Simulation summary

crystal & symmetry & system & method & result & lab value \\
\hline
Ni$_2$CoGe$_6$ & I4/mmm, No. 139 & +1% equibiaxial strain in (001), other strain components zero & MACE-MPA-0 (machine-learned potential) & ΔE vs. the undeformed cell 2.563 meV/atom; mean in-plane stress σ$_∥$ (positive = tensile) 2.532 GPa & - \\
B1 indium nitride & - & - & GGA-PBEsol & cell parameter a 4.640 angstrom; density 8.564 g/cm³; ⟨d$_{NN}$⟩ 2.320 angstrom; minimum first-shell coordination distance d$_{min}$ of In 2.320 angstrom; d$_{max}$ from In to its first coordination shell 2.320 angstrom & InN (hexagonal, P63mc): density = 6.89 g/cm³ \\